1. Tl2Ga2Te3Se [Fmm2]: GGA-PBEsol average bond length from Se to its 2 closest atoms 2.445 Å
2. Ge2BiSb3Se8 [Cm, monoclinic]: GGA-PBEsol average bond length from Se to its 2 closest atoms 2.720 Å